{"formula": "amorphous SiO2 with 4.1×10¹⁴ OH/cm²", "case": "reaction [C2H2O2]H* + RuO4 → [C2H2O2]ORuO2(OH)* at a full inhibitor layer of acetic acid (bound by AcOH + OH* → C2H3O2* + H2O; 3.4 per nm²), less one molecule per cell,, supercell area 1.45 nm², p_gas = 10 Pa", "xc": "transition-state theory on r2SCAN+rVV10", "remark": "not checked against measurements; one patch of a glass that a learned potential made; the slab has a lower form; with estimated vibrations", "Arrhenius activation energy at 250 °C, relative to the adsorbed state [eV]": 1.19, "log10 of the first-order pre-exponential factor for reaction of the adsorbed species in s⁻¹ at 250 °C": 11.0, "common logarithm of the forward reaction rate coefficient (per second, from the adsorbed state) at 250 °C": -0.4, "log10 of the reverse rate constant in s⁻¹ at 250 °C": -6.9, "log10 of the probability of reaction per gas-surface collision at 250 °C": -11.6}